Simulation summary

Within DFT (LDA), orthorhombic VTiGe2 [Amm2, No. 38] (at the lattice parameters of HfTiGe2) is found to have an average DOS within approximately ±0.2 eV of the Fermi level of 0.878 states/eV per atom and an average electron speed at the Fermi level of 2.521 10⁵ m/s.